Computed values

* amorphous GaZnO_x (Ga/Zn = 5/1), O atom (bonded to 3 Ga; 2.36 Å from the defect) at interstitial H (charge -1; as a hydroxyl; nearest metals Ga at 2.4 Å, Ga at 2.6 Å, Ga at 2.7 Å, Zn at 3.0 Å and Ga at 3.2 Å): HSE06 on r2SCAN geometries (remark: such values missed their lab check; a learned potential made the glass; metals trap two of the electrons) quadrupole coupling C_Q of ¹⁷O 6.03 MHz
* a-InGaZnO (In:Ga:Zn = 2:3:1), O atom (bonded to 1 In and 2 Ga; 2.91 Å from the defect) at interstitial H (charge +1; as a hydroxyl; nearest metals Ga at 2.4 Å, Ga at 2.5 Å, Ga at 3.2 Å, Ga at 3.2 Å and In at 3.5 Å): HSE06 on r2SCAN geometries (remark: such values missed their lab check; a learned potential made the glass; includes a lasting rearrangement of the glass; the sign means little, as η is near 1) quadrupole coupling C_Q of ¹⁷O 3.29 MHz
* a-InGaZnO (In:Ga:Zn = 2:1:3), O atom (bonded to 1 In and 3 Zn; 2.64 Å from the defect) at interstitial H (charge -1; as H on metal; nearest metals Ga at 1.6 Å, Zn at 1.9 Å, Zn at 3.1 Å, In at 3.2 Å and In at 3.3 Å): HSE06 on r2SCAN geometries (remark: such values missed their lab check; a learned potential made the glass; usually not the lowest form at this charge; includes a lasting rearrangement of the glass) quadrupole coupling C_Q of ¹⁷O -1.77 MHz
* amorphous In-Ga-Zn oxide (In:Ga:Zn = 1:1:4), O atom (bonded to 1 In, 1 Ga and 2 Zn at 1.84 to 2.19 Å), defect-free, quenched sample 5: r2SCAN with semicore states (remark: such values missed their lab check; a learned potential made the glass) quadrupole coupling C_Q of ¹⁷O 1.53 MHz
* a-InGaZnO (In:Ga:Zn = 1:4:1), O atom (bonded to 3 Ga; 3.31 Å from the defect) at an O vacancy holding one H (charge -1; as H on metal; the missing O was bonded to 1 In, 1 Ga and 1 Zn; nearest metals Ga at 1.5 Å, In at 1.8 Å, Zn at 2.3 Å, In at 3.4 Å and Ga at 3.6 Å): DFT (r2SCAN) (remark: such values missed their lab check; a learned potential made the glass; metals trap two of the electrons, and in HSE06 such forms are almost never as stable as charge +1) quadrupole coupling C_Q of ¹⁷O 4.41 MHz, field-gradient asymmetry η 0.40
* amorphous In-Ga-Zn oxide (In:Ga:Zn = 3:2:1), O atom (bonded to 2 Ga and 1 Zn at 1.83 to 1.96 Å), defect-free, quenched sample 5: LAK on r2SCAN geometries (remark: such values missed their lab check; a learned potential made the glass) quadrupole coupling C_Q of ¹⁷O 3.76 MHz
* amorphous InZnO_x (In/Zn = 2/1), O atom (bonded to 4 In; 2.72 Å from the defect) at interstitial H (charge -1; as H on metal; nearest metals In at 1.9 Å, In at 2.0 Å, In at 2.2 Å, In at 3.0 Å and Zn at 3.3 Å): LAK on r2SCAN geometries (remark: such values missed their lab check; a learned potential made the glass; usually not the lowest form at this charge; includes a lasting rearrangement of the glass) quadrupole coupling C_Q of ¹⁷O -1.39 MHz
* amorphous InZnO_x (In/Zn = 1/3), O atom (of a hydroxyl; neighbours Zn at 1.99 Å (which has 4 O), In at 2.22 Å (4 O), Zn at 2.42 Å (5 O); H at 0.978 Å; 0.98 Å from the defect) at interstitial H (charge -1; as a hydroxyl; nearest metals Zn at 2.5 Å, In at 2.5 Å, Zn at 2.6 Å, In at 2.7 Å and Zn at 2.7 Å): DFT (r2SCAN) (remark: such values missed their lab check; a learned potential made the glass; it may ionize in a larger cell; metals trap two of the electrons, and in HSE06 such forms are almost never as stable as charge +1) quadrupole coupling C_Q of ¹⁷O -4.90 MHz, field-gradient asymmetry η 0.72
* amorphous InGaO_x (In/Ga = 1/5), O atom (bonded to 1 In and 2 Ga at 1.79 to 2.12 Å), defect-free, melt-quenched sample 4: LAK on r2SCAN geometries (remark: such values missed their lab check; a learned potential made the glass) quadrupole coupling C_Q of ¹⁷O 4.98 MHz
* a-InGaZnO (In:Ga:Zn = 1:2:1), O atom (bonded to 1 In and 2 Ga; to 3 Ga without the defect; 1.67 Å from the defect) at interstitial H (charge -1; as a hydroxyl; nearest metals In at 2.6 Å, In at 2.6 Å, Ga at 2.7 Å, Ga at 2.8 Å and Ga at 3.0 Å): LAK on r2SCAN geometries (remark: such values missed their lab check; a learned potential made the glass; metals trap two of the electrons, and in HSE06 such forms are almost never as stable as charge +1; includes a lasting rearrangement of the glass) quadrupole coupling C_Q of ¹⁷O -2.57 MHz
* amorphous Ga-Zn oxide (Ga:Zn = 1:5), O atom (bonded to 4 Zn; 3.30 Å from the defect) at an O vacancy (charge 0; the missing O was bonded to 4 Zn; nearest metals Zn at 1.5 Å, Zn at 1.5 Å, Zn at 1.9 Å, Zn at 2.4 Å and Zn at 3.4 Å): DFT (r2SCAN) (remark: such values missed their lab check; a learned potential made the glass) quadrupole coupling C_Q of ¹⁷O 2.49 MHz, field-gradient asymmetry η 0.36
* a-InGaZnO (In:Ga:Zn = 1:3:2), O atom (bonded to 2 Ga and 1 Zn; 3.41 Å from the defect) at an O vacancy with one H 3.9 Å away (charge -1; as H on metal; the missing O was bonded to 2 Ga and 1 Zn; the metals nearest to the vacant site are Zn at 1.2 Å, Ga at 1.8 Å, Ga at 2.2 Å, Zn at 3.1 Å and Zn at 3.6 Å): HSE06 on r2SCAN geometries (remark: such values missed their lab check; a learned potential made the glass; metals trap two of the electrons, and in HSE06 such forms are almost never as stable as charge +1; includes a lasting rearrangement of the glass) quadrupole coupling C_Q of ¹⁷O 5.06 MHz
* a-InGaZnO (In:Ga:Zn = 3:1:1), O atom (bonded to 2 In and 2 Ga; to 2 In and 1 Ga without the defect; 3.81 Å from the defect) at interstitial H (charge -1; as a hydroxyl; nearest metals In at 2.4 Å, In at 2.7 Å, In at 2.7 Å, In at 3.0 Å and Ga at 3.2 Å): HSE06 on r2SCAN geometries (remark: such values missed their lab check; a learned potential made the glass; the structure isn't a minimum in HSE06; it may ionize in a larger cell; metals trap two of the electrons, and in HSE06 such forms are almost never as stable as charge +1) quadrupole coupling C_Q of ¹⁷O 2.35 MHz
* amorphous Ga-Zn oxide (Ga:Zn = 1:1), O atom (bonded to 1 Ga and 2 Zn; to 2 Ga and 2 Zn without the defect; 2.97 Å from the defect) at an O vacancy (charge 0; the missing O was bonded to 2 Ga and 1 Zn; nearest metals Zn at 1.5 Å, Ga at 1.6 Å, Ga at 2.5 Å, Zn at 3.0 Å and Ga at 3.3 Å): DFT (r2SCAN) (remark: such values missed their lab check; a learned potential made the glass) quadrupole coupling C_Q of ¹⁷O -3.11 MHz, field-gradient asymmetry η 0.47
* amorphous In-Ga oxide (In:Ga = 3:1), O atom (bonded to 2 In and 1 Ga; 3.06 Å from the defect) at interstitial H (charge +1; as a hydroxyl; nearest metals Ga at 2.2 Å, In at 2.6 Å, In at 3.0 Å, Ga at 3.1 Å and In at 3.2 Å): HSE06 on r2SCAN geometries (remark: such values missed their lab check; a learned potential made the glass) quadrupole coupling C_Q of ¹⁷O 5.62 MHz
* a-InGaZnO (In:Ga:Zn = 5:1:6), O atom (bonded to 1 Ga and 2 Zn; 3.59 Å from the defect) at an O vacancy (charge +2; the missing O was bonded to 4 Zn; nearest metals Zn at 2.5 Å, Zn at 2.6 Å, Zn at 2.6 Å, Zn at 2.9 Å and Zn at 3.0 Å): LAK on r2SCAN geometries (remark: such values missed their lab check; a learned potential made the glass) quadrupole coupling C_Q of ¹⁷O 5.48 MHz
* amorphous InGaO_x (In/Ga = 1/1), O atom (bonded to 2 In and 1 Ga; 3.26 Å from the defect) at an O vacancy holding one H (charge +1; as H on metal; the missing O was bonded to 2 In and 1 Ga; nearest metals Ga at 1.7 Å, In at 2.2 Å, In at 2.3 Å, In at 3.6 Å and In at 3.7 Å): LAK on r2SCAN geometries (remark: such values missed their lab check; a learned potential made the glass) quadrupole coupling C_Q of ¹⁷O 3.49 MHz
* a-InGaZnO (In:Ga:Zn = 4:1:1), O atom (bonded to 4 In at 2.15 to 2.30 Å), defect-free, melt-quenched sample 7: LAK on r2SCAN geometries (remark: such values missed their lab check; a learned potential made the glass) quadrupole coupling C_Q of ¹⁷O -2.40 MHz
* a-InGaZnO (In:Ga:Zn = 10:1:1), O atom (bonded to 2 In and 1 Ga; 1.72 Å from the defect) at interstitial H (charge -1; as a hydroxyl; nearest metals Ga at 2.4 Å, In at 2.6 Å, In at 2.7 Å, In at 2.7 Å and In at 3.2 Å): DFT (r2SCAN) (remark: such values missed their lab check; a learned potential made the glass; metals trap two of the electrons, and in HSE06 such forms are almost never as stable as charge +1; includes a lasting rearrangement of the glass) quadrupole coupling C_Q of ¹⁷O 4.34 MHz, field-gradient asymmetry η 0.37
* Ga2O3 in the amorphous state, O atom (bonded to 3 Ga; 2.74 Å from the defect) at an O vacancy with one H 2.4 Å away (charge -1; as H on metal; the missing O was bonded to 4 Ga; the metals nearest to the vacant site are Ga at 1.2 Å, Ga at 1.5 Å, Ga at 3.2 Å, Ga at 3.4 Å and Ga at 3.4 Å): HSE06 on r2SCAN geometries (remark: such values missed their lab check; a learned potential made the glass; metals trap two of the electrons) quadrupole coupling C_Q of ¹⁷O 5.67 MHz
* amorphous InZnO_x (In/Zn = 1/2), O atom (bonded to 1 In and 3 Zn at 1.91 to 2.40 Å), defect-free, melt-quenched sample 3: LAK on r2SCAN geometries (remark: such values missed their lab check; a learned potential made the glass) quadrupole coupling C_Q of ¹⁷O 2.94 MHz
* amorphous InZnO_x (In/Zn = 5/1), O atom (bonded to 4 In; 3.99 Å from the defect) at an O vacancy holding one H (charge -1; as H on metal; the missing O was bonded to 3 In; nearest metals In at 1.9 Å, In at 2.0 Å, In at 3.4 Å, In at 3.5 Å and Zn at 3.5 Å): DFT (r2SCAN) (remark: such values missed their lab check; a learned potential made the glass; it may ionize in a larger cell; metals trap two of the electrons, and in HSE06 such forms are almost never as stable as charge +1) quadrupole coupling C_Q of ¹⁷O 0.83 MHz, field-gradient asymmetry η 0.84
* amorphous InGaO_x (In/Ga = 1/2), O atom (bonded to 3 Ga; 2.71 Å from the defect) at an O vacancy with two H 3.5 and 4.1 Å away (charge 0; as two H on metals; the missing O was bonded to 1 In and 2 Ga; the metals nearest to the vacant site are Ga at 2.0 Å, In at 2.0 Å, Ga at 2.3 Å, In at 3.0 Å and In at 3.5 Å): DFT (r2SCAN) (remark: such values missed their lab check; a learned potential made the glass) quadrupole coupling C_Q of ¹⁷O 4.87 MHz, field-gradient asymmetry η 0.38
* a-InGaZnO (In:Ga:Zn = 1:1:2), O atom (bonded to 3 In and 1 Zn at 2.09 to 2.15 Å), defect-free, melt-quenched sample 8: LAK on r2SCAN geometries (remark: such values missed their lab check; a learned potential made the glass) quadrupole coupling C_Q of ¹⁷O 2.64 MHz